Simulation summary

When HfTi4C2N3 (R3m, no. 160) is calculated with PET-OMat-S (machine-learned potential), the bulk elastic modulus is 253 GPa.
We ran PBE+D3(BJ) on Ge2S3Se (P3m1, no. 156) and found that its bulk elastic modulus is 40 GPa.